DFT results

Compound & Space group & Case & observed & Functional & Valence band maximum below the vacuum level [eV] \\
\hline
pyrite-type SnO2 & Pa-3 & (111) surface & SnO2 (P42/mnm): ionisation energy = 7.9 eV (valence band maximum relative to vacuum) & r²SCAN & 8.02 \\